DFT results

1. CaAg2SiS4 in I222: r2SCAN average QTAIM atomic volume of Ag 20.6 Å³, average QTAIM atomic volume of Ca 14.7 Å³, average QTAIM atomic volume of Si 5.6 Å³, average QTAIM atomic volume of S 27.1 Å³